monoclinic Ga2O3, Rh_Ga center, 4i Wyckoff site, 6 O neighbours, mean distance 2.00 Å | DD-RSH-CAM | spectral width of the emission at T = 300 K (e⁻ capture, initial q = +1): 0.65 eV
HfO2 (space group Pca21), Ti on Hf's site | HSE06 hybrid DFT (remark: this method missed its lab check on levels) | spectral width of the emission at T = 300 K (h⁺ capture, initial q = -1): 0.68 eV
c-BN, O_i center | DD-RSH-CAM (remark: a lower state may be missing; this method missed its lab check on levels) | spectral width of the emission at T = 300 K (e⁻ capture, initial q = +1): 0.76 eV
cubic BAs (space group F-43m), interstitial N | DD-RSH-CAM (remark: a lower state may be missing; this method missed its lab check on levels) | spectral width of the emission at T = 300 K (h⁺ capture, initial q = -1): 0.25 eV
monoclinic As2Se3 (space group P21/c), interstitial W | HSE06 hybrid DFT (remark: a lower state may be missing; this method missed its lab check on levels) | spectral width of the emission at T = 300 K (e⁻ capture, initial q = +1): 0.22 eV
ZrO2 (space group Pca21), Au on Zr's site | DD-RSH-CAM | spectral width of the emission at T = 300 K (h⁺ capture, initial q = -2): 0.74 eV
MgO (space group Fm-3m), Au on Mg's site | HSE06 hybrid DFT | spectral width of the emission at T = 300 K (h⁺ capture, initial q = -1): 0.74 eV
HfZrO4 (space group P2_1, #4), Ti_Hf center, alloy with an ordered atomic arrangement | DD-RSH-CAM (remark: this method missed its lab check on levels) | spectral width of the emission at T = 300 K (h⁺ capture, initial q = -1): 0.73 eV